When a Zn atom (bonded to 3 O; 2.39 Å from the defect) at interstitial H (charge +1; as a hydroxyl; nearest metals Ga at 2.2 Å, Zn at 2.3 Å, Zn at 2.4 Å, In at 3.1 Å and Ga at 3.1 Å) in amorphous InGaZnO4 of low density (4.75 g/cm³) is calculated with r²SCAN (remark: such values missed their lab check; a learned potential made the glass; includes a lasting rearrangement of the glass), the ⁶⁷Zn NMR quadrupolar coupling parameter C_Q is 40.1 MHz and the EFG asymmetry parameter η is 0.79.